Q: What does r2SCAN with semicore states give for an O atom (bonded to 2 In and 1 Ga at 1.90 to 2.09 Å) in a-InGaZnO4 (quenched structure 4, no defects) (remark: such values missed their lab check; a learned potential made the glass)?
A: The electric quadrupole coupling constant C_Q of the O-17 nucleus is 3.49 MHz.